First-principles data

compound; space group; case; method; result
GaSbO₄; C2/m, no. 12; +2.25% shear, axes [010] and [001]; PBEsol; average electron effective mass 0.22 mₑ
Ta₃Nb₂CrC₆; P3m1, no. 156; -; r²SCAN; "unit-cell parameter a 3.153 angstrom; c-axis length 15.17 angstrom; crystallographic density Dx 10.85 g/cm³; mean nearest-neighbor separation 2.204 angstrom"
Sn₂MnTe₂F₂; P4̄m2, no. 115; -; r²SCAN; "reciprocal of the direction-averaged inverse hole effective mass 0.479 mₑ; maximum local spin moment 4.385 μB"
RuCoCuAl; P4mm; -; PBEsol; incompressibility 203 GPa
Hf₃TiFe₄; P4/mmm, no. 123; -; PBEsol; "elastic stiffness constant C33 363.0 GPa; elastic stiffness constant C44 65.68 GPa; polycrystalline Poisson's ratio ν (Hill average) 0.305; longitudinal sound speed in the polycrystalline material 5.114 km s⁻¹; polycrystalline transverse sound velocity 2.711 km s⁻¹; θD from the mean sound velocity 372.0 K"
CS₂; Cmce, no. 64; pressurized to 0.5 GPa; HSE06+D3; "computed minimum direct energy gap 4.014 eV; polycrystalline shear modulus in the Voigt-Reuss-Hill approximation 2.18 GPa; Hill Young's modulus EH 5.89 GPa; polycrystalline Poisson's ratio ν (Hill average) 0.350"
pyrochlore In₂Ge₂O₇; -; -; PBEsol; average electron effective mass 0.19 mₑ
CaIn₂PbCl₆; R3, no. 146; -; HSE06; volume 33 Å^3/atom